Calculated properties

rev-vdW-DF2 gives an ordered monolayer of the sulfonic acid C10H5F17O3S (R-SO3H → RSO3* + H*, R = 1H,1H,2H,2H-perfluorodecyl, H* on a surface anion) on (001) face of bare monoclinic HfO2 (remark: not checked against measurements; the surface may rebuild to a lower form; a small difference, which magnifies errors; at one density or more, includes a rearrangement of the surface) a grafting energy per additional molecule between grafting densities of 1.90 and 2.53 nm⁻² (negative = favourable) of -3.2 eV and a grafting energy per additional molecule between grafting densities of 2.53 and 3.79 nm⁻² (negative = favourable) of -3.4 eV.